Simulation summary

Cl2CuI2Sb (P3m1), at 2 GPa by PBE+D3+U => DOS within ~0.2 eV of EF 0.369 states/eV per atom